DFT results

1. amorphous 1:1:4 indium-gallium-zinc oxide, O atom (bonded to 1 In and 3 Zn; to 2 In and 2 Zn without the defect; 2.72 Å from the defect) at an O vacancy (charge +2; the missing O was bonded to 4 Zn; nearest metals Zn at 1.9 Å, Zn at 2.0 Å, Zn at 2.2 Å, Zn at 2.5 Å and Zn at 3.4 Å): LAK on r²SCAN geometries (remark: such values missed their lab check; a learned potential made the glass; includes a lasting rearrangement of the glass) ¹⁷O C_Q 2.84 MHz
2. amorphous 1:3:6 indium-gallium-zinc oxide, O atom (bonded to 1 In, 1 Ga and 1 Zn; 3.94 Å from the defect) at interstitial H (charge -1; as H on metal; nearest metals Zn at 1.7 Å, Zn at 1.9 Å, Zn at 2.0 Å, Zn at 3.1 Å and Zn at 3.4 Å): HSE06 on r²SCAN geometries (remark: such values missed their lab check; a learned potential made the glass; usually not the lowest form at this charge; includes a lasting rearrangement of the glass) ¹⁷O C_Q 4.68 MHz
3. amorphous In-Zn-O with In:Zn = 1:5, O atom (neighbours Zn at 2.00 Å (which has 4 O), Zn at 2.00 Å (3 O), Zn at 2.14 Å (4 O), In at 2.22 Å (6 O); 3.25 Å from the defect) at an O vacancy (charge 0; the missing O was bonded to 4 Zn; nearest metals Zn at 1.6 Å, Zn at 1.8 Å, Zn at 1.8 Å, Zn at 2.2 Å and Zn at 2.7 Å): HSE06 on r²SCAN geometries (remark: such values missed their lab check; a learned potential made the glass; it may ionize in a larger cell) ¹⁷O C_Q 0.96 MHz, quadrupole asymmetry parameter η 0.52
4. amorphous In-Ga-O with In:Ga = 1:1, O atom (bonded to 3 In and 1 Ga; 2.43 Å from the defect) at interstitial H (charge +1; as a hydroxyl; nearest metals In at 2.4 Å, Ga at 2.4 Å, Ga at 2.5 Å, In at 2.6 Å and In at 3.8 Å): DFT-r2SCAN (remark: such values missed their lab check; a learned potential made the glass) ¹⁷O C_Q 3.35 MHz, quadrupole asymmetry parameter η 0.56